amorphous SiO2 with 2.1 OSiMe3 and 2.1 OH per nm², C atom (in C6H10; bonded to 2 H and 2 C; one of 2 alike) of reacted 3-hexyne (turned into C7H13 (with CH3 from the slab, on Si)), coverage 0.69 per nm² by HSE06 ΔSCF on r2SCAN+rVV10 geometries (remark: not checked against measurements; one small patch, and a learned potential made the glass; the surface is metastable, as it has a lower form; other products may be lower) → core-level C 1s binding-energy shift (relative to C bonded to 2 H and 2 C in gaseous hexyne) -1.69 eV
non-crystalline HfO₂ on top of a single WSe₂ monolayer, O atom (bonded to 2 Hf at 1.94 to 1.97 Å with an angle of 110°; 3.3 Å from the defect's centre; 1.3 Å into the amorphous HfO2 from the interface) at an O vacancy (charge 0; 4.2 Å into the amorphous HfO2 from the interface) in a stack by r2SCAN ΔSCF on HSE06+D3(BJ) geometries (remark: atoms' shifts narrowly missed their lab check; one small model of the interface) → ΔBE (O 1s, same atom, with defect minus without) -0.13 eV